{"compound": "thermal AB-cycle ALD of HfN (A = HfI₄, B = NH₃) on Hf/N-terminated HfN(100)", "system": "doses: 10 Pa for 2 s then 100 Pa for 10 s, with 5 s purges", "method": "a mean-field microkinetic model on rev-vdW-DF2 (worse than guessing on published processes)", "remark": "this model missed its lab check; the model lacks some of a nitride's states, so a lack of growth may be false; saturation is unsure, as dense layers rebuild the surface; no growth of HfN; that may be false, as this functional puts deposition too far uphill; not yet steady", "net growth per cycle of hafnium at a deposition temperature of 400 °C [atoms/nm²]": 0.0072, "net growth per cycle of nitrogen at a deposition temperature of 400 °C [atoms/nm²]": 0.0095}